When Sb on Se's site in rhombohedral Bi2Se3 (R-3m) (on the 6c site with 3 Bi neighbours at a mean 2.85 Å) is calculated with r2SCAN+rVV10, the Q_Bader(Sb), q = +5 is 0.91 e and the Q_Bader(Sb), q = -1 is -0.13 e.